formula, space group, system, method, remark, γ_surf [J m⁻²]
orthorhombic MnNi5, #65, (010) surface plane, r2SCAN meta-GGA, -, 2.5
Ba3TeO4Br2, Amm2, (013) surface, r2SCAN meta-GGA, -, 0.4
RbSF5, Pnma, (001) surface, r2SCAN+rVV10, -, 0.2
tetragonal Ba3Sn2, #127, (110) surface plane, r2SCAN+rVV10, -, 0.6
tetragonal MgZnSiTe4, #82, (101) surface plane, r2SCAN meta-GGA, may be polar, 0.4
tetragonal Pt4Au5, #139, (110) surface plane, r2SCAN meta-GGA, -, 1.4
tetragonal Nb4CrSi3, #140, "(100) surface plane, non-spin-polarized", DFT (PBEsol), -, 2.8
CdZnTeSe, R3m, (01-15) surface, r2SCAN meta-GGA, may be polar, 0.5
Be2Sn2AsP3, C2, (10-1) surface, r2SCAN+rVV10, -, 1.1
orthorhombic La3P2S, #71, (105) surface plane, r2SCAN+rVV10, -, 1.0
orthorhombic Fe2Co3Al, #65, (110) surface plane, r2SCAN meta-GGA, -, 2.8
Ca4S3, R-3m, (01-15) surface, r2SCAN+rVV10, -, 0.7
SrAl(BO3)F2, P-62c, (10-10) surface, r2SCAN meta-GGA, -, 0.9
orthorhombic Sr5Rh14B10, #69, (105) surface plane, r2SCAN meta-GGA, -, 1.7
Er4Ni3Ir, Pmm2, "(001) surface, no spin", r2SCAN meta-GGA, -, 1.0
Ca9Pb3O2, P-3m1, (10-13) surface, r2SCAN meta-GGA, -, 0.9
cubic KTaO3 (potassium tantalate), #221, (100) surface plane, r2SCAN meta-GGA, -, 0.9
Ga3SiCN3, Pm, (013) surface, r2SCAN meta-GGA, -, 2.2
Ta11W5, Pm, (10-1) surface, r2SCAN+rVV10, -, 3.2
tetragonal ordered Mg0.2Zn0.8Se, #82, (100) surface plane, r2SCAN+rVV10, -, 0.7
orthorhombic Pd7Se4, #18, (001) surface plane, r2SCAN meta-GGA, -, 0.8
tetragonal Ba3IrO7, #127, (201) surface plane, r2SCAN meta-GGA, -, 0.6
TaNi4P2, P42/mnm, "(211) surface, no spin", r2SCAN meta-GGA, -, 1.9
hexagonal YMgCd, #189, (20-21) surface plane, r2SCAN meta-GGA, -, 1.1